Simulation summary

Crystal & System & Method & Remark & Nuclear quadrupole coupling constant C_Q of ¹⁷O [MHz] & Quadrupolar asymmetry \\
\hline
amorphous InGaZnO4 (a-InGaZnO4) & O atom (bonded to 2 In, 1 Ga and 1 Zn; 3.07 Å from the defect) at interstitial H (charge -1; as a hydroxyl; nearest metals Zn at 2.6 Å, Zn at 2.7 Å, In at 2.7 Å, In at 2.9 Å and Zn at 3.4 Å) & r²SCAN & such values missed their lab check; a learned potential made the glass; it may ionize in a larger cell; metals trap two of the electrons, and in HSE06 such forms are almost never as stable as charge +1 & 2.32 & 0.74 \\